Simulation summary

| formula | system | functional | remark | Δγ_GB (specific resistance change from the clean GB) [fΩ m²] | area-specific resistance [fΩ m²] | average probability of electron reflection [%] | conductance per area from the Landauer formula [×10¹⁵ S/m²] |
|---|---|---|---|---|---|---|---|
| fcc Rh Σ5 (310)[001] symmetric tilt grain boundary with Ni segregant | substitutional at Rh site, 4.38 solute atoms/nm² | r2SCAN + Landauer transport | this method missed its lab check on pure metals' clean boundaries; the functionals differ widely on the added resistance; what a magnetic solute adds depends strongly on the functional; the functionals differ on the solute's moment; may not be converged | 0.010 | 0.534 | 55.8 | 1.045 |